| formula | symmetry | method | average net Bader charge per La atom [e] | average net Bader charge per Pd atom [e] | average net Bader charge per Ge atom [e] |
|---|---|---|---|---|---|
| La2PdGe2 | C2/m | r2SCAN meta-GGA | 1.50 | -0.94 | -1.03 |